At the r2SCAN on r2SCAN+rVV10 geometries level, a C atom (in a molecule with no bond to the surface; bonded to 3 H and C) of intact adsorbed EtCOOH on surface-hydroxylated (0001) α-Al2O3 (areal density of bridging OH = 15.3 nm⁻²) (adsorbed at an areal density of 0.73/nm²) shows a ground-state Bader charge of C of 0.01 e, a net Bader charge of the core-ionized carbon atom, core-hole charge included of -1.11 e and an increase in the adsorbate's Bader electron population with the core hole (an overestimate of the charge transfer) of 0.05. According to HSE06 on r2SCAN geometries, an O atom (bonded to 4 In; 2.86 Å from the defect) at an O vacancy holding two H (charge 0; as two H on metals; the missing O was bonded to 2 In and 1 Zn; nearest metals Zn at 2.0 Å, In at 2.2 Å, In at 2.5 Å, Zn at 2.7 Å and In at 3.5 Å) in a-In-Zn-O (cation ratio In:Zn = 5:1) (remark: such values missed their lab check; a learned potential made the glass; includes a lasting rearrangement of the glass) has a ¹⁷O quadrupolar coupling constant C_Q of 4.82 MHz. At the r2SCAN-D4/SMD//B3LYP-D4 level, Si-H bond oxidation by H2SO5 in aqueous solution (Si cluster model Si(SiH3)F2-H) (+3 explicit H2O, [preassociated etchant] = 1 M, stepwise oxidation) (remark: this method missed its lab check) shows a Gibbs free energy of activation ΔG‡ at 25 °C for the greatest climb from the reactants or any previously reached minimum of 53.8 kJ mol⁻¹ and a log10(k_Eyring/s⁻¹) per bond at 25 °C with 1 mol/L pre-associated etchant of 3.4. According to r2SCAN molecular dynamics, one impact of a neutral 25 eV H atom on rearranged form of amorphous Si3N4 with NH2 and NH (incident along the normal, aimed at a point 0.1 Å from the highest Si atom, on a line that passes 0.60 Å from H 0.7 Å above the top and 0.66 Å from N at the top, slab at 0 K, depths below the host's highest atom, negative above it) (remark: one trajectory, not a mean; a learned potential made the glass) has a potential energy change ΔV at 5.9 fs along the trajectory of 5.18 eV, a potential energy change ΔV at 7 fs along the trajectory of 8.69 eV, a potential energy change ΔV at 11.2 fs along the trajectory of 2.77 eV, a potential energy change ΔV at 15.5 fs along the trajectory of 16.95 eV, a potential energy change ΔV at 15.7 fs along the trajectory of 18.69 eV and a potential energy change ΔV at 18.1 fs along the trajectory of 1.81 eV. According to HSE06, a Sc atom occupying a Mg lattice site paired with a F atom occupying an O lattice site in rocksalt magnesium oxide (charge 0, spin 1, about Cs symmetry, nucleus: Sc with 5 O at 2.19 to 2.26 Å and 1 F at 2.34 Å, part of the defect and with the most spin) (remark: transition-metal guests' couplings missed their lab check; the ground state is unsure; the orbital term is left out, and may be large) has a smallest-magnitude principal value of the ⁴⁵Sc hyperfine tensor of 37.4 MHz, an intermediate-magnitude principal value of the ⁴⁵Sc hyperfine tensor of 83.2 MHz, a ⁴⁵Sc A-tensor principal component of largest magnitude of 106 MHz and a ⁴⁵Sc contact hyperfine coupling due to core spin polarization of -78.4 MHz. At the r2SCAN+rVV10 level, GaMe3 adsorbed on α-cristobalite SiO2(101) with 4.9 OCH3 per nm² (coverage 0.61 per nm², intact) (remark: at best metastable, as a reacted form is lower in r2SCAN+rVV10) shows a net QTAIM charge of the adsorbate of -0.02 e and an adsorption-induced vacuum level shift of 0.46 eV. At the RPBE on r2SCAN+rVV10 geometries level, a shorted capacitor of polar (Pca21) Hf0.5Zr0.5O2 (001) between Mo(110) electrodes (8 cation planes thick, ordered alloy, bcc Mo strained to fit the film, single domain, polarization counted from cubic fluorite, with Si in place of all the outermost cations at its top interface, polarized away from the top interface) (remark: not checked against measurements) shows an out-of-plane internal field E_int in the film (positive if parallel to the polarization) of -1.4 MV/cm. According to PBE0-D3(BJ)//ωB97X-D3(BJ), gaseous RhCp(CO)(thf) (name: carbonyl(cyclopentadienyl)(tetrahydrofuran)rhodium) (remark: not checked against measurements; lacks the spin-orbit correction) has a VDE (fragmented anion, loosely held together) of 2.02 eV. According to ωB97M-V//ωB97X-D3(BJ), the gas-phase dissociation Co(MeCp)(chd)⁻ → Co(MeCp)⁻ + chd (chd: 1,3-cyclohexadiene) (remark: not checked against measurements; the double hybrid and the other functionals disagree) has a ΔE of dissociation at 0 K of 1.77 eV. According to r2SCAN, Te on As's site next to interstitial H in zinc-blende GaAs [F-43m] (in its lowest form at each charge) has a relaxation volume in charge state 0 of 15.7 Å^3, a dE_f/dε for biaxial strain in the (001) plane, tension positive, q = 0 of -81 meV/%, a strain sensitivity of the defect formation energy under [110] uniaxial tensile stress, signed minimum over orientations (q = 0) of -42 meV/% and a highest slope of formation energy vs. tensile strain among defect orientations, uniaxial stress along [110], charge 0 of -38 meV/%. According to rev-vdW-DF2, gaseous Zr2(C6H15NSi)2(NMe2)4 (C6H15NSi has SMILES CC[Si]([N-2])(CC)CC) (from the crystal with space group P21/c, 2 formula units per primitive cell, hypothetical packing copied from the Ti analogue) has a net dipole moment of 0.00 D, a lowest ω_harm of 23 1/cm, a mean Zr-N bond length of 2.071 angstrom and a mean bridged Zr–Zr separation of 3.095 angstrom. At the r2SCAN-D4//ωB97X-D3(BJ) level, the gas-phase abstraction Rh(EtCp)(cod) + H → Rh(cyclo[C(CHCH3)CHCHCHCH])(cod) + H2 (cod: 1,5-cyclooctadiene) (remark: the same calculation in ωB97M-V missed its lab check on transition metals' reaction enthalpies) shows an enthalpy of reaction at 298 K of -84.8 kJ mol⁻¹. At the HSE06 level, B on C's site next to Cl on C's site in 4H-SiC [P63mc] (in its lowest form at each charge) (remark: not checked against measurements) shows a minimum eigenvalue of the elastic dipole tensor P(q = +1), electron chemical potential at the VBM (positive for a defect that expands the host) of 20.2 eV, an intermediate principal value of the force dipole tensor (elastic dipole, positive for dilation of the crystal) in the +1 charge state, EF at the valence band top of 24.0 eV and a maximum eigenvalue of the elastic dipole tensor Pij for q = +1 and EF = E_VBM (positive = expansive) of 24.7 eV. At the r2SCAN level, an In atom (bonded to 6 O; 3.94 Å from the defect) at an O vacancy (charge 0; the missing O was bonded to 3 In; nearest metals In at 1.8 Å, In at 2.0 Å, In at 2.6 Å, In at 3.5 Å and In at 3.8 Å) in amorphous In2O3 (remark: such values missed their lab check, which had only other elements; a learned potential made the glass; the structure isn't a minimum in HSE06) shows a nuclear quadrupole interaction constant C_Q(¹¹⁵In) of 169 MHz and a quadrupolar asymmetry of 0.81. According to optB88-vdW//rev-vdW-DF2, the reaction Pt(CH3)2(cod)(g) + 25/4 O2(g) → Pt(s) + 10 CO(g) + 13/2 H2(g) + 5/2 H2O(g) (cod: 1,5-cyclooctadiene) (remark: this method missed its lab check, putting depositions too far uphill) has an electronic energy change of the reaction, ΔE of -13.36 eV, a free energy change of the reaction at 200 °C, 1 bar of each gas of -23.24 eV, a free energy change of the reaction at 300 °C, 1 bar of each gas of -24.95 eV and a free energy change of the reaction at 400 °C, 1 bar of each gas of -26.67 eV. According to HSE06 ΔSCF on r2SCAN geometries, a Ti atom occupying a Zr lattice site paired with a La atom occupying a Zr lattice site in m-zirconium dioxide (charge -1, atom: O with 3 Zr at 2.04 to 2.13 Å, 2.8 Å from the defect) (remark: such values missed their lab check) has a ΔEB(O 1s) relative to the same site in the perfect lattice of -0.87 eV and an O 1s core-level shift with respect to the site-averaged pristine bulk value of -0.62 eV. According to r2SCAN, Cl substituting for Si at the coincidence interface of tetragonal MoSi2(110) with N-terminated WC-type TaN(0001) (substituting for Si 0.6 Å from the interface plane, one solute atom per 0.71 nm², matched at 4:9 surface cells, rotated by 0.1°, TaN strained by 2.8% and 2.5%) (remark: not checked against measurements; an idealized interface, with no sites tried inside the TaN) has an impurity segregation energy with respect to a substitutional lattice site in bulk MoSi2 (negative if bound) of -1.96 eV. According to binary-encounter-Bethe (BEB) theory on G0W0 levels//ωB97X-D3(BJ), gaseous SnCl2(NH3) (name: amminedichlorotin) (remark: not checked against measurements) has a total electron-impact ionization cross section Q_ion(10 eV) of 0.160 Å², a total electron-impact ionization cross section Q_ion(12 eV) of 1.06 Å², a total electron-impact ionization cross section Q_ion(15 eV) of 3.52 Å², a total electron-impact ionization cross section Q_ion(20 eV) of 7.09 Å², a total electron-impact ionization cross section Q_ion(30 eV) of 11.6 Å² and a total electron-impact ionization cross section Q_ion(50 eV) of 14.7 Å². At the HSE06 on r2SCAN geometries level, a Ga atom (neighbours O at 1.85, 1.88, 1.92 and 2.19 Å; H at 1.61 Å; nearest metal Ga at 2.86 Å; 1.61 Å from the defect) at an O vacancy holding two H (charge 0; as two H on metals; the missing O was bonded to 2 Ga and 1 Zn; nearest metals Ga at 1.8 Å, Ga at 1.9 Å, Zn at 2.4 Å, Zn at 2.6 Å and Ga at 3.4 Å) in a-Ga-Zn-O (cation ratio Ga:Zn = 1:1) (remark: such values missed their lab check; a learned potential made the glass; includes a lasting rearrangement of the glass) shows a C_Q(⁷¹Ga) of -17.6 MHz and a quadrupolar asymmetry of 0.40. At the RPBE on rescaled r2SCAN geometries level, Al2Sc [#227] (remark: not checked against measurements) shows a bulk ballistic G/A along [1-21] (T = 300 K) of 0.536 ×10¹⁵ S/m². According to rev-vdW-DF2, CoH(PF3)4 adsorbed on Si-terminated CoSi2(111) precovered with 4.7 I per nm² (1.49 nm² cell) (remark: this method missed its lab check on clean surfaces) has an adsorption energy E_ads (negative = bound) of -0.48 eV and a change in adsorption energy relative to the clean surface (positive = weaker binding) of 0.07 eV. According to r2SCAN, an H atom (neighbours Ga at 1.74 Å (which has 4 O), In at 1.92 Å (5 O); nearest O at 2.59 and 2.65 Å) at an O vacancy holding one H (charge +1; as H on metal; the missing O was bonded to 2 In and 2 Ga; nearest metals In at 2.1 Å, Ga at 2.2 Å, Ga at 2.4 Å, In at 2.5 Å and Zn at 2.9 Å) in amorphous In-Ga-Zn oxide (In:Ga:Zn = 2:3:1) (remark: such values missed their lab check, which had only other elements; a learned potential made the glass) has a ²H quadrupolar coupling constant (C_Q) of 0.048 MHz and a quadrupolar asymmetry of 0.52. At the r2SCAN+rVV10 level, the band of the Si-O stretch of O bonded to Si and three W (mixed with the symmetric W-O stretch of O bonded to Si and three W; one mode per cell) at the reacting site after the step SiMe3(NMe2) → SiMe3* + NMe2* on W(110) with O occupying threefold hollows at half-monolayer coverage, (2×1) (supercell cross-section 1.1 nm²) (remark: such values missed their lab check in r2SCAN+rVV10; the product may have lower forms) shows a harm. freq. of 741 1/cm and a harmonic frequency with H replaced by D of 747 1/cm. At the G0W0@ωB97X-D3(BJ)//ωB97X-D3(BJ) level, gaseous Co2(CO)8 (name: dicobalt octacarbonyl) (remark: not checked against measurements) shows a vertical ionization energy from occupied level 13 (counted from the HOMO, degenerate levels as one) of 16.4 eV, a vertical ionization energy from occupied level 14 (counted from the HOMO, degenerate levels as one) of 17.1 eV, a vertical ionization energy from occupied level 15 (counted from the HOMO, degenerate levels as one) of 19.0 eV, a vertical ionization energy from occupied level 16 (counted from the HOMO, degenerate levels as one) of 19.5 eV, a vertical ionization energy from occupied level 17 (counted from the HOMO, degenerate levels as one) of 20.0 eV and a vertical ionization energy from occupied level 18 (counted from the HOMO, degenerate levels as one) of 35.0 eV. At the r2SCAN with semicore states level, an In atom (bonded to 6 O at 2.06 to 2.37 Å) in amorphous In-Ga-Zn oxide (In:Ga:Zn = 10:1:1) (defect-free, quenched sample 5) (remark: such values missed their lab check, which had only other elements; a learned potential made the glass) shows a nuclear quadrupole interaction constant C_Q(¹¹⁵In) of 379 MHz. According to transition-state theory on r2SCAN+rVV10 with PBEsol's prefactor, a single Pd adatom at a B step (with a triangular microfacet) of Ti(0001) (remark: this method missed its lab check on barriers) has a hopping rate per path along the step edge, at its foot, at 25 °C of 5.6e+10 s⁻¹. According to r2SCAN+rVV10, a bilayer of α-In2Se3-type In2Te3 (fourfold side up) on α-In2Se3-type In2Te3 (fourfold side down) with its upper layer shifted 5/12 of the cell's long diagonal from AbBcA AcBbA stacking (sites lettered from the bottom, anions in capitals, AbBcA BaCcB is at 1/3) (remark: not checked against measurements; a layer's own planes slip at some shifts, so it may keep its form only by symmetry) has a ΔE vs. AbBcA BaCcB stacking of 12.85 meV per unit cell, a perpendicular distance between facing atomic planes of neighbouring layers of 3.285 angstrom and an electrostatic potential difference (vacuum above minus vacuum below) of 51.5 mV. According to r2SCAN, an O vacancy with added 2 H near the interface of Al2O3 on As-terminated In0.5Ga0.5As(001) (1.0 Å into the amorphous Al2O3 from interface 1, the upper As-terminated (001) face of In0.5Ga0.5As against Al2O3) (remark: one site in one model; includes a wider rearrangement of the stack; not checked against measurements) has a binding energy of 2 H relative to free atoms (positive = bound), in charge state 0 before and after of 4.55 eV, an energy released on binding 2 free H atoms, EF = E_VBM of In0.5Ga0.5As of 4.55 eV, an E_bind (positive = bound) referenced to 2 H atoms in vacuum, EF = (E_VBM + E_CBM)/2 of In0.5Ga0.5As of 4.55 eV and an E_bind (positive = bound) referenced to 2 H atoms in vacuum, EF = EC of In0.5Ga0.5As of 4.55 eV. According to HSE06, O vacancy in amorphous In–Ga–Zn–O with a cation ratio In:Ga:Zn of 2:1:2 (mean of 3 O sites, each with 2 In + 1 Zn nearest neighbours) (remark: a learned potential made the glass; not checked against measurements) has a lowest single-hop barrier, charge +2, vacancy moving of 0.51 eV. According to r2SCAN ΔSCF, a Sb atom occupying a Cd lattice site in sphalerite-type cadmium telluride (charge +1, atom: Cd with 4 Te at 2.82 to 2.89 Å, 4.7 Å from the defect) (remark: such values missed their lab check, which had only other elements) has a Cd 3d XPS chemical shift relative to the defect-free host of 0.29 eV, an initial-state Cd 3d binding-energy shift with respect to the pristine crystal of 0.31 eV and a final-state contribution to the Cd 3d core-level shift relative to the perfect crystal of -0.02 eV. At the LAK on r2SCAN geometries level, a Zn atom (bonded to 5 O at 1.95 to 2.46 Å) in a-In-Zn-O (cation ratio In:Zn = 1:2) (non-defective cell, melt-quench realization 3) (remark: such values missed their lab check; a learned potential made the glass) shows a C_Q (e²qQ/h) of ⁶⁷Zn of 29.8 MHz. According to optB86b-vdW on r2SCAN geometries, a Sn atom occupying an Al lattice site in Ni2Al3 [#164] (lowest-energy inequivalent site) (remark: not checked against measurements) has a heat of solution of tin (references: bulk Sn and bulk Al) of 0.75 eV.